First-principles data

r2SCAN run on amorphous InGaZnO4 (cooled at 3 K/ps), O atom (bonded to 1 In, 2 Ga and 1 Zn; 2.54 Å from the defect) at an O vacancy holding two H (charge 0; as two H on metals; the missing O was bonded to 3 In and 1 Zn; nearest metals Zn at 1.9 Å, In at 2.2 Å, In at 2.2 Å, In at 2.3 Å and Ga at 3.1 Å) (remark: not checked against measurements; a learned potential made the glass; with the core hole its sign may differ) finished: initial-state O 1s core-level binding energy shift relative to the O average in the defect-free film = 0.42 eV, defect-induced initial-state shift in the O 1s binding energy of the same atom = 0.36 eV